DFT results

1. NaBa₄Sb₃O in I4/mcm, no. 140: MACE-MPA-0+D3(BJ) (machine-learned potential) atomic volume 33.4 A^3/atom
2. ZnInGaTe₄ in C2, no. 5, +3% biaxial strain parallel to (001): PBEsol atomic volume 32.6 A^3/atom
3. ScB₅N₆ in P3m1, no. 156: r²SCAN+D3(BJ)-ATM+SOC atomic volume 10.6 A^3/atom
4. Li2RhGa in F-43m: PBEsol density of states N(E) averaged over approximately E_F ± 0.2 eV 0.326 states/eV per atom, mean Fermi speed 7.843 10⁵ m/s, orientationally averaged unscreened plasma frequency 6.548 eV, (ρλ)_avg over directions 9.488 10⁻¹⁶ Ω m²
5. ScNiO3 in P4mm, at 6 GPa: PBE+D2 computed electronic band gap 0.00 eV
6. TaNbN in P4/nmm, no. 129, +0.8% [110] uniaxial strain: PBE density of states N(E) averaged over approximately E_F ± 0.2 eV 0.523 states/eV per atom
7. GeSi₂ in P3m1, no. 156, +2% [0001] uniaxial strain: GW (G0W0 from PBE) computed electronic band gap 0.91 eV
8. germanium(II) selenide, two-dimensional crystal, biaxially strained in plane by +0.75%: HSEsol computed electronic band gap 1.08 eV
9. Y₂HfZrO₇ in Cm, no. 8: MACE-MPA-0 (machine-learned potential) compression modulus 101 GPa
10. Co₈Zn₅B₄ in Cmmm, no. 65: PBE highest spin moment of any atom 0.000 μB
11. SnSiO₄ in Cmmm, no. 65, +2% biaxial strain parallel to (001): rigid-ion Morse (force field) strain energy 11.77 meV/atom, mean in-plane stress (negative in compression) 9.042 GPa
12. Ni₂SeO in P4/mmm, no. 123: CHGNet 0.3.0 (machine-learned potential) elastic stiffness c44 15.48 GPa, Poisson's ratio (Hill) 0.360